[rev-vdW-DF2//r2SCAN+rVV10] H-terminated Si(100)-(2×1), one H per dimer atom, etch step (*Ge)(*Si)(*SiH)SiF + HF(g) → (*Ge)(*SiH)SiF2 + *SiH (HF breaking the Si-Si back bond; Ge in place of one of the site's Si neighbours), 1.18 nm² surface cell (remark: not checked against measurements): pre-reaction adsorption energy, negative for a bound state = -0.34 eV, E(product) − E(separated reactants) = -0.78 eV
[B3LYP-D4/C-PCM] seventh intermediate in the aqueous cleavage of the Si-N bond of Si(NH2)2(OH)-NHSiH3 (a cluster model of silicon nitride) by water (helped by H3PO4), 3 further explicit waters, etchant at 1 mol/L, associative path; at this point: adduct: internuclear distance of the scissile Si–N bond to the leaving group = 1.960 Å
[ωB97M-V//PBE0-D3(BJ) in PySCF] the gas-phase reaction AlMe3(PMe3) → AlMe3 + PMe3 (remark: this method missed its lab check): bond dissociation energy at 298 K (as an enthalpy) = 84.2 kJ mol⁻¹
[ωB97X-D3(BJ)] gaseous AsOBr, name: bromooxoarsenic: R_As–O = 1.599 Å, R_As–Br = 2.337 Å, bromine–arsenic–oxygen angle = 106 degrees
[LAK on r2SCAN geometries] amorphous In-Ga-Zn-O (In:Ga:Zn = 5:1:6), Zn atom (bonded to 4 O; 3.00 Å from the defect) at an O vacancy (charge 0; the missing O was bonded to 1 In and 3 Zn; nearest metals In at 1.5 Å, Zn at 1.8 Å, Zn at 1.9 Å, Zn at 2.6 Å and Zn at 3.0 Å) (remark: such values missed their lab check; a learned potential made the glass): ⁶⁷Zn quadrupolar coupling constant C_Q = 14.1 MHz
[binary-encounter-Bethe (BEB) theory on Hartree-Fock orbitals with an ωB97M-V threshold] gaseous GeMeBr2, name: dibromo(methyl)germanium (remark: not checked against measurements): total electron-impact ionization cross section at 10 eV = 0.197 Å², total electron-impact ionization cross section at 12 eV = 0.737 Å², total electron-impact ionization cross section at 15 eV = 2.86 Å², total electron-impact ionization cross section at 20 eV = 6.38 Å², total electron-impact ionization cross section at 30 eV = 10.8 Å², total electron-impact ionization cross section at 50 eV = 13.8 Å²
[r2SCAN] H_i point defect near the interface of a-HfO2 on a-InGaZn4O7, on the a-HfO2 side, 5.8 Å from interface 2, bonds: 1 O at charge +1, 2 Hf at charge -1 (remark: one site in one model; a metastable level in HSE06; the same calculation in HSE06 missed its lab check): Et − Ev (0/-1), a-InGaZn4O7 = 1.27 eV
[rev-vdW-DF2] adsorbed N(CH3)2 on the Al/Ir-terminated (110) surface of IrAl, surface cell area 1.02 nm²: Φ(θ = 1.0 nm⁻²) = 4.54 eV, adsorbate Bader charge, averaged over the adlayer, at 1.0 adsorbates/nm² = -0.59 e, Φ(θ = 2.0 nm⁻²) = 4.00 eV, adsorbate Bader charge, averaged over the adlayer, at 2.0 adsorbates/nm² = -0.61 e, Φ(θ = 2.9 nm⁻²) = 3.70 eV, adsorbate Bader charge, averaged over the adlayer, at 2.9 adsorbates/nm² = -0.62 e
[HSE06+rVV10 on r2SCAN+rVV10 geometries] single Au atom on free-standing ML 1H-WSe2 with one empty Se column (remark: the same calculation in r2SCAN+rVV10 missed its lab check): E_ads at the most favorable site, referenced to the isolated atom, positive for binding = 2.84 eV, energy at the penetration transition state, referenced to the free atom = -0.47 eV, energy at the most stable site relative to an adatom on the pristine sheet = -2.03 eV, energy difference between the penetration transition state and an adatom on the pristine sheet, positive if the transition state is higher = 0.34 eV
[HSE06 on r2SCAN+rVV10 geometries] Zn-doped monoclinic ZrO2 (P21/c) with Zn on 9.38% of cation sites and charge-compensating vacancies on 4.69% of O sites, relaxed lattice parameters and positions (zero stress), one Zr29Zn3O61 SQS, no configurational averaging (remark: not checked against measurements): theoretical band gap Eg (counting any defect levels) = 5.05 eV
[r2SCAN + T-matrix and Boltzmann transport] zincblende AsGa, Y on the Ga site (YGa), electrically neutral, 1x10^20 defects/cc (remark: this method missed its lab check): average mass-only phonon-defect scattering rate at 0.5 THz = 0.00085 ns⁻¹, average mass-only phonon-defect scattering rate at 1 THz = 0.018 ns⁻¹, average mass-only phonon-defect scattering rate at 1.5 THz = 0.16 ns⁻¹, average mass-only phonon-defect scattering rate at 2 THz = 1.5 ns⁻¹, average mass-only phonon-defect scattering rate at 3 THz = 2.5 ns⁻¹, average mass-only phonon-defect scattering rate at 4 THz = 0.45 ns⁻¹
[r2SCAN-D4//ωB97X-D3(BJ)] gas-phase dissociation SiMe3(OPh) → SiMe2(OPh) + CH3 (remark: not checked against measurements): 0 K bond dissociation energy = 3.66 eV